When CCHCHCHCC* + O* -> CCCHCHCC* + OH* on Rh (100) is calculated with optB88-vdW//rev-vdW-DF2 (remark: not checked against measurements), the reaction energy (each species adsorbed separately) is -0.10 eV.

We ran r²SCAN+rVV10//rev-vdW-DF2 on the step from cyclo[CH(O)CHCHCHCHCH]* and O* (initial state) to cyclo[CCHCHCH(O)CHCH]* and OH* (final state) on the Ir(100) facet (remark: not checked against measurements) and found that its reaction energy (each species adsorbed separately) is -0.20 eV.

We ran r²SCAN+rVV10//rev-vdW-DF2 on Cu(CF3C(O)CC(CF3)O)(ads) → Cu(ads) + CF3C(O)CC(CF3)O(ads) on η2-CuAl(001) (mixed Al/Cu termination, cell axes ordered b < c < a) (remark: this method puts whole depositions too far uphill) and found that its reaction energy (each species adsorbed separately) is -0.07 eV.